Calculated properties

ZnGa2SiO6 in P4/mmm | r²SCAN | density of states within about 0.2 eV of the Fermi energy 0.232 states/eV per atom
IrCoAl2 in P4/mmm, -2% uniaxial strain along [110] | GGA-PBEsol | density of states within about 0.2 eV of the Fermi energy 0.337 states/eV per atom | mean Fermi speed 3.673 10⁵ m/s | spin polarisation near the Fermi level 15.11 % | maximum local spin moment 0.190 μ_B | total energy per atom referenced to zero strain 5.543 meV per atom | uniaxial stress σ (positive in tension) -6.943 GPa
Ag5CuSn2 in Pmm2, #25, under uniaxial strain of +2.4% in the [100] direction | WC | density of states within about 0.2 eV of the Fermi energy 0.268 states/eV per atom
Ti2IrCo2Al in Amm2, #38 | r²SCAN | density of states within about 0.2 eV of the Fermi energy 0.646 states/eV per atom
BaTaO3 in Pm-3m, #221, -1% isotropic strain within the (111) plane | GGA-PBEsol | density of states within about 0.2 eV of the Fermi energy 0.225 states/eV per atom | total energy per atom referenced to zero strain 2.822 meV per atom | ⟨σ∥⟩ (tension positive) -3.059 GPa
TaW6Mo in P2/m, +1% biaxial strain in the (001) plane | PBE+SOC | density of states within about 0.2 eV of the Fermi energy 0.435 states/eV per atom
Ga2NP in P4/mmm, #123 | r²SCAN | density of states within about 0.2 eV of the Fermi energy 0.364 states/eV per atom | mean Fermi speed 5.714 10⁵ m/s
Pb2CdSeTe2 in I4mm, #107, +2% isotropic strain within the (001) plane | GGA-PBE (remark: doubtful) | density of states within about 0.2 eV of the Fermi energy 0.055 states/eV per atom
TaVCN in Pmm2, #25, under uniaxial strain of +1.5% in the [100] direction | GGA-PBE | density of states within about 0.2 eV of the Fermi energy 0.681 states/eV per atom | total energy per atom referenced to zero strain 5.053 meV per atom | uniaxial stress σ (positive in tension) 10.70 GPa
PtIrSi in F-43m, #216 | GGA-PBEsol | density of states within about 0.2 eV of the Fermi energy 0.295 states/eV per atom | mean Fermi speed 10.44 10⁵ m/s | isotropic shear modulus μ (Hill approximation) 97.97 GPa | Hill Young's modulus EH 261.1 GPa | VRH Poisson's ratio 0.333 | isotropic aggregate VP 5.013 km s⁻¹
Co2CuAl2 in R-3m, #166, -2.4% isotropic strain within the (0001) plane | GGA-PBEsol | density of states within about 0.2 eV of the Fermi energy 1.134 states/eV per atom | spin polarisation near the Fermi level -52.24 % | maximum local spin moment 1.032 μ_B
Mg2PbAsBr3 in P4/mmm, #123 | GGA-PBE | density of states within about 0.2 eV of the Fermi energy 0.130 states/eV per atom
Ta2Nb2AsP3 in Cm, #8, +2.4% isotropic strain within the (010) plane | r²SCAN | density of states within about 0.2 eV of the Fermi energy 0.127 states/eV per atom
NiCu in Cmmm, #65 | WC (remark: doubtful) | density of states within about 0.2 eV of the Fermi energy 0.878 states/eV per atom
Zr2PtAg in P4/mmm, #123 | revPBE | density of states within about 0.2 eV of the Fermi energy 1.020 states/eV per atom | mean Fermi speed 3.761 10⁵ m/s
RuNiCu in I4mm, #107, lattice parameters set to CoNiCu values | GGA-PBEsol | density of states within about 0.2 eV of the Fermi energy 1.069 states/eV per atom | mean Fermi speed 3.243 10⁵ m/s | Drude plasma energy ħω_p averaged over directions 6.116 eV | ħω_p,ab 6.545 eV | Drude ħω_p (c-axis component) 5.151 eV | (ρλ)_avg over directions 5.510 10⁻¹⁶ Ω m²
MnFePt2Ni4 in C2/m, #12, under uniaxial strain of +0.75% in the [001] direction | RPBE | density of states within about 0.2 eV of the Fermi energy 0.713 states/eV per atom | spin polarisation near the Fermi level -43.95 % | maximum local spin moment 3.482 μ_B
MgZrBi2 in R-3m, #166, [0001] axis strained by +1%, remaining dimensions unchanged | GGA-PBE | density of states within about 0.2 eV of the Fermi energy 0.454 states/eV per atom | mean Fermi speed 4.792 10⁵ m/s
MgCuBi in F-43m, #216, lattice parameters set to MgNiBi values | optB86b-vdW | density of states within about 0.2 eV of the Fermi energy 0.171 states/eV per atom | mean Fermi speed 8.016 10⁵ m/s
SrAgNiAs2 in I-4m2, #119, (001)-plane biaxial strain: +2%, cell clamped out of plane | GGA-PBE | density of states within about 0.2 eV of the Fermi energy 0.387 states/eV per atom
Hf2Ru2VN5 in I4/mmm, on the lattice of Hf2Ti2VN5 | GGA-PBEsol (remark: doubtful: the cells may be in different spin or electronic states, so their differences needn't come from the stated change) | density of states within about 0.2 eV of the Fermi energy 0.597 states/eV per atom
Ni3Ag3GaBi in Pmm2, #25, external pressure of 2.5 GPa | GGA-PBEsol | density of states within about 0.2 eV of the Fermi energy 0.546 states/eV per atom
VCo2Ge in Fm-3m, #225, external pressure of 12 GPa | GGA-PBEsol | density of states within about 0.2 eV of the Fermi energy 1.251 states/eV per atom | mean Fermi speed 1.687 10⁵ m/s | spin polarisation near the Fermi level 6.35 % | maximum local spin moment 0.896 μ_B
Ni2Au2In3Sn3 in P3m1, #156, (10-10)-plane biaxial strain: +1.6%, cell clamped out of plane | rSCAN | density of states within about 0.2 eV of the Fermi energy 0.324 states/eV per atom